Calculated properties

At the r2SCAN+rVV10 level, the band of the O-H stretch of weakly hydrogen-bonded OH bonded to Si (the higher in wavenumber of 2 such; 3 modes per cell) at the reacting site before the step O-HfCl3* + Me2NNH2 → O-HfCl2(NHNMe2)* + HCl (earlier: HfCl4 binds at O-H and loses Cl as HCl) on α-cristobalite SiO2(101) with 4.9 single silanols per nm² (1.6 nm² cell) (remark: not checked against measurements) shows an IR intensity per cell from the dynamic dipole normal to the surface of 83 km/mol.